Task: estimate the PBEsol result for InGaAl2AsP2Sb (Pm) (remark: doubtful: the gap is so narrow that the bands may be inverted).
Answer: direction-averaged hole mass mh (harmonic mean) 0.159 m_0

Q: What does PBE give for ScPb2TaO6 (Amm2) (+4.5% isotropic strain within the (100) plane)?
A: The direction-averaged hole mass mh (harmonic mean) is 0.686 m_0 and the mean in-plane normal stress in the tension-positive convention is 4.269 GPa.

Q: What does r²SCAN give for GaAl3N4 (Pm)?
A: The direction-averaged hole mass mh (harmonic mean) is 0.715 m_0.

Task: estimate the r2SCAN+D3(BJ) result for CsKGe2Br6 (Pm) (-1% uniaxial strain along [100]) (remark: doubtful).
Answer: direction-averaged hole mass mh (harmonic mean) 2.463 m_0